First-principles data

Compound  Case  Theory  Remark  Result
HfO2  In migration by the interstitial mechanism, monoclinic, charge +3  r²SCAN  this method missed its lab check  hopping barrier within the (1̄ 0 2) plane 2.39 eV
SiC  Fe migration by the interstitial mechanism, 3C, charge 0, unpaired electrons: 2  HSE06  this method missed its lab check  Em (3D) 2.65 eV
Al2O3  Sb migration by the interstitial mechanism, corundum, charge -1  RPA+ on r²SCAN's orbitals  In r2SCAN a form with the displaced host atom further from the guest, or the host further rearranged, lies up to 0.2 eV below the lowest compact form; this method missed its lab check  Em (3D) 1.11 eV